DFT results

[HSE06] Cu₂ScAlCl₈ [C2] (remark: doubtful: it includes the strain energy of another functional's geometry): energy of mixing ΔE_mix (reference states: CuScCl₄ and CuAlCl₄, both in space group I-4) = 1.242 meV per atom